DFT results

With DFT (LDA), we obtain for LaPtCu₄ intermetallic (P6̄m2, hexagonal) (on the lattice of SrPtCu4) a density of states within about 0.2 eV of the Fermi energy of 0.500 states/eV per atom.
With DFT-PBEsol, we obtain for CsRbH2 (R3m) a bulk elastic modulus of 11 GPa.
Calculations on the potassium gold oxide KAuO₂ (Cmcm, orthorhombic) (+0.75% biaxial strain in the (001) plane) with DFT (r2SCAN) yield a static dielectric constant κ of 6.0.
Calculations on Cd3HgSe4 (Pm-3m) with SevenNet-0 (machine-learned potential) yield a volume of 24.1 Å³ per atom.